DFT results

With PBEsol on HSE06 geometries, we obtain for an interstitial carbon atom in monoclinic ZrO₂ (P2₁/c, No. 14) (charge +3, spin 1/2, about C1 symmetry, nucleus: Zr with 7 O at 2.03 to 2.25 Å and 1 C at 2.65 Å, 2.65 Å from the atom with the most spin) (remark: this charge is never the stable one; the isotropic part is numerically unsure by about 3 MHz; the isotropic part lacks core polarization) an a_iso(⁹¹Zr) of -11.3 MHz.
Calculations on La on Zr's site in HfZrO4 (Pc) (polar orthorhombic phase, Hf and Zr in alternate (001) planes, charge +2, spin 3/2, about C1 symmetry, nucleus: Zr with 7 O at 2.01 to 2.26 Å, 2.2 Å from the atom with the most spin) with r²SCAN on HSE06 geometries (remark: a lower, rearranged state exists; the ground state is unsure; the defect's images may have set the spin's place; the isotropic part is numerically unsure by about 3 MHz; the isotropic part lacks core polarization; in a test radical the isotropic part was over 25% off the all-electron value) yield an a_iso(⁹¹Zr) of 5.35 MHz.
Calculations on a vacancy of Si in ZrSiO4 (I41/amd) (charge -1, spin 1/2, about C1 symmetry, nucleus: Zr with 8 O at 1.98 to 2.39 Å, 3.21 Å from the atom with the most spin) with HSE06 (remark: the state is in doubt; the isotropic part is numerically unsure by about 3 MHz; the isotropic part lacks core polarization) yield an a_iso(⁹¹Zr) of 3.47 MHz.